Computed values

At2 H1 La1 [No. 194]
functional: PET-MAD-S 1.6+D3(BJ) (machine-learned potential)
remark: without LO-TO splitting
top optical phonon: 845 cm-1

Ge4 Si1 Sn1 [No. 44], at 3 GPa
functional: r2SCAN meta-GGA
lowest optical phonon at the zone centre (negative if imaginary): 61.85 cm⁻¹

BaMgHfSe4 (barium magnesium hafnium selenide) [No. 125]
functional: PET-OMAD-S+D3(BJ) (machine-learned potential)
bulk modulus: 28 GPa

Hg3 Se1 Te5 Zn3 [No. 156]
functional: PET-MAD-S 1.6 (machine-learned potential)
volume: 31.0 Å³/atom

intermetallic Y2CuAu [No. 225], at the lattice parameters of Y2CuGa
functional: HSE06 hybrid DFT
density of states within about 0.2 eV of the Fermi level: 0.409 states/eV per atom
mean Fermi velocity: 6.238 10⁵ m/s

BeCu2SnSeS3 [P1], at 20 GPa
functional: HSE06 hybrid DFT
lattice constant a: 5.065 Å
lattice constant b: 5.122 Å
lattice constant c: 6.116 Å
density: 5.531 g/cm³
mean distance to the nearest neighbour: 2.090 Å
shortest distance from S to its first shell of neighbours: 1.982 Å

NaLi3S2 [P-4m2]
functional: r2SCAN meta-GGA
energy of formation: -1.43 eV/atom

C2 In1 S1 Sc4 [No. 187]
functional: GGA-PBEsol
bulk modulus: 104 GPa